Computed values

| crystal | space group | system | functional | remark | result |
|---|---|---|---|---|---|
| CaPdSn₂ | #63 | - | r2SCAN | - | density of states N(E) averaged over approximately EF ± 0.2 eV 0.378 states/eV per atom |
| Sc₃Ni₂Ag | #123 | - | HSE06 | - | density of states N(E) averaged over approximately EF ± 0.2 eV 0.464 states/eV per atom |
| Pt₅Cu₃ | #123 | - | HSEsol | - | density of states N(E) averaged over approximately EF ± 0.2 eV 0.699 states/eV per atom |
| InAs | P63/mmc | - | HSE12s | - | density of states N(E) averaged over approximately EF ± 0.2 eV 0.293 states/eV per atom; average band velocity magnitude at EF 8.453 10⁵ m/s |
| ordered Sr₀.₅Ca₀.₅P₂ | #5 | at 3 GPa | HSE12 | doubtful: the k-mesh, or the interpolation on it, may be too coarse | density of states N(E) averaged over approximately EF ± 0.2 eV 0.144 states/eV per atom |
| Ba₂Ag₄Sn₃P | #115 | [110], [001] shear strain component = +4.5% | GAM | - | density of states N(E) averaged over approximately EF ± 0.2 eV 0.480 states/eV per atom |
| Ru₃Ga | #225 | lattice parameters set to Co₃Ga values | PBEsol | - | density of states N(E) averaged over approximately EF ± 0.2 eV 0.986 states/eV per atom; average band velocity magnitude at EF 2.392 10⁵ m/s |
| MnAgCuAl | F-43m | -2% biaxial strain in the (001) plane | r2SCAN | - | density of states N(E) averaged over approximately EF ± 0.2 eV 0.336 states/eV per atom; average band velocity magnitude at EF 8.242 10⁵ m/s; spin polarisation near the Fermi level -21.17 %; largest atomic spin magnetic moment 3.877 Bohr magnetons; strain energy per atom 0.483 meV/atom; avg. in-plane stress (+ = tension) -0.356 GPa |
| Ni5Ag2Sn | I4/mmm | on the lattice of Ni5Cu2Sn | optB88-vdW | - | density of states N(E) averaged over approximately EF ± 0.2 eV 0.841 states/eV per atom |
| TiTaRe3 | Fmm2 | at 20 GPa | WC | - | density of states N(E) averaged over approximately EF ± 0.2 eV 0.604 states/eV per atom |
| CoPtRu₂Si₅ | #156 | - | r2SCAN+rVV10 | - | density of states N(E) averaged over approximately EF ± 0.2 eV 0.412 states/eV per atom |
| LuCoNiAs₂ | #129 | lattice parameters set to LaCoNiAs₂ values | PBEsol | - | density of states N(E) averaged over approximately EF ± 0.2 eV 0.604 states/eV per atom |